Q: What does LAK on r2SCAN geometries give for an O atom (bonded to 2 In and 1 Ga; to 3 In and 1 Ga without the defect; 1.58 Å from the defect) at interstitial H (charge -1; as a hydroxyl; nearest metals Ga at 2.3 Å, Ga at 2.5 Å, Zn at 2.8 Å, In at 2.9 Å and In at 3.0 Å) in am-InGaZnO$_4$ (remark: such values missed their lab check; a learned potential made the glass; it may ionize in a larger cell; metals trap two of the electrons, and in HSE06 such forms are almost never as stable as charge +1; includes a lasting rearrangement of the glass; the sign means little, as η is near 1)?
A: The electric quadrupole coupling constant C_Q of the O-17 nucleus is -3.08 MHz.